Calculated properties

Mn-Pt-Al compound MnPtAl2 in No. 123; r²SCAN (remark: the magnetic order is undecided); magnetic moment 0.00 μB per atom
C1 Cl6 Ho1 in No. 12; r2SCAN+rVV10 (remark: 4f moments left out); magnetic moment 0.00 μB per atom
cerium manganese selenide Ce2MnSe4 in No. 4; r²SCAN (remark: the magnetic order is undecided); magnetic moment 0.14 μB per atom
B1 Mn1 O4 Sr1 in No. 62; r2SCAN+U (remark: the magnetic order is undecided); magnetic moment 0.57 μB per atom
beryllium palladium bromide Be2PdBr6 in No. 14; optB86b-vdW; magnetic moment 0.00 μB per atom
B1 C2 N1 in No. 187; r2SCAN+rVV10; magnetic moment 0.00 μB per atom
Cs-In-Ga compound Cs3In5Ga4 in No. 119; r2SCAN+rVV10; magnetic moment 0.00 μB per atom
O6 Sb1 Sc1 Ti1 in No. 150; r2SCAN+rVV10; magnetic moment 0.00 μB per atom
Nb-Mn-Ru compound NbMn3Ru5 in No. 146; r²SCAN; magnetic moment 0.39 μB per atom
Ti-V-Co-Al compound Ti2V4CoAl3 in No. 166; GGA-PBEsol; magnetic moment 0.00 μB per atom
Ca3SiO5 (C3S) in No. 186; r²SCAN; magnetic moment 0.00 μB per atom
MnPtO4 in Fdd2; BEEF-vdW; magnetic moment 0.00 μB per atom
Ge1 Ir1 O4 in No. 113; r²SCAN; magnetic moment 0.00 μB per atom
Cs8AuTl3In5Ga3 in R-3; r2SCAN+rVV10; magnetic moment 0.00 μB per atom
iron gallium telluride Fe2Ga2Te5 in No. 31; r2SCAN+rVV10; magnetic moment 0.00 μB per atom
La2SnS in R-3m; r2SCAN+rVV10; magnetic moment 0.00 μB per atom
CrPS4 (chromium phosphorus tetrasulfide) in No. 12; r2SCAN+rVV10; magnetic moment 0.00 μB per atom
iron vanadium oxide Fe11V8O30 in No. 2; r2SCAN+U; magnetic moment 0.53 μB per atom
ZnAl2Se4 (zinc aluminum selenide) in No. 112; r²SCAN; magnetic moment 0.00 μB per atom
Ag1 Fe1 Ni1 O5 Sn1 in No. 36; r2SCAN+U; magnetic moment 0.00 μB per atom
Cu1 O6 Sc2 Te1 in No. 2; r2SCAN+rVV10; magnetic moment 0.00 μB per atom
Br1 I2 Sc2 in No. 12; r2SCAN+D4; magnetic moment 0.00 μB per atom
titanium ruthenium phosphide TiRu2P3 in No. 12; r2SCAN+rVV10; magnetic moment 0.00 μB per atom
bismuth niobium oxide BiNb2O7 in No. 194; r2SCAN+rVV10; magnetic moment 0.00 μB per atom
MgGeO3 in C2/m; r²SCAN; magnetic moment 0.00 μB per atom
Y2IrO5 in Pnma; r²SCAN (remark: the magnetic order is undecided); magnetic moment 0.02 μB per atom
MnCoIrSi in C2; r²SCAN; magnetic moment 0.00 μB per atom
tin niobium oxide SnNbO3 in No. 46; r2SCAN+rVV10; magnetic moment 0.05 μB per atom
sodium gold hafnium oxide NaAuHfO3 in No. 12; r²SCAN; magnetic moment 0.00 μB per atom
Be2 C1 N2 O1 in No. 26; r²SCAN; magnetic moment 0.00 μB per atom
nickel zirconium fluoride NiZrF7 in No. 14; r2SCAN+U+rVV10 (remark: the magnetic order is undecided); magnetic moment 0.11 μB per atom
MgGa2S4 (magnesium gallium sulfide) in No. 82; r2SCANh; magnetic moment 0.00 μB per atom